[DFT-LDA] La6Co2Pt (P-31m): energy of formation = -0.27 eV/atom
[r²SCAN] FeGeOS (P4/nmm, #129) (remark: doubtful: it includes the strain energy of another functional's geometry): energy of formation = -0.67 eV/atom
[r²SCAN+rVV10] Ti5Cr (Cmmm) (remark: doubtful: it includes the strain energy of another functional's geometry): energy of formation = 0.07 eV/atom
[r²SCAN] Mg3Zn2STe4 (R3m): energy of formation = -0.87 eV/atom
[r²SCAN] ordered Hf₀.₇₅Zr₀.₂₅Se₂ (Pmmm, #47): energy of formation = -1.14 eV/atom
[rVV10] C16H22Se8 (P-1): energy of formation = 0.05 eV/atom
[vdW-DF-C09] Ag12In3Bi (Im-3m) (remark: doubtful: it includes the strain energy of another functional's geometry): energy of formation = 0.00 eV/atom
[DFT-LDA] In₂AsBi (I-42d, #122) (remark: doubtful: it includes the strain energy of another functional's geometry): energy of formation = -0.05 eV/atom